First-principles data

Sc2HfAlC [P4/mmm, No. 123] by PBEsol → volume 17.5 A^3/atom